Q: What does r²SCAN+rVV10 give for hexagonal CsAu (caesium auride) (space group P6₃/mmc)?
A: The density is 7.07 g/cm³, the cohesive energy is 2.61 eV/atom and the states at Fermi level is 0.313 per eV per atom.
Experiment gives CsAu (CsCl type, Pm-3m) a density of 7.065 g/cm³.